Simulation summary

Calculations on Zr4SiC2 in P63/mmc with DFT-r2SCAN yield a density of 5.92 g/cc, an energy relative to the most stable decomposition products of 178 meV per atom, a cohesive energy of 6.86 eV per atom and a total DOS at the Fermi energy of 0.43 per eV per atom. With DFT-r2SCAN, we obtain for Cu4Sr3Zn4 in Immm a shear modulus of elasticity of 16 GPa and a Young's modulus E of 43 GPa. With r2SCAN+U, we obtain for O4ScW in P2/c a ΔEf of -2.9 eV per atom. Calculations on Ni3N (nickel nitride) in P6322 with isotropic Eliashberg theory in r2SCAN yield an isotropic Eliashberg Tc (r2SCAN, SOC-corrected where applicable) of 0.0 K.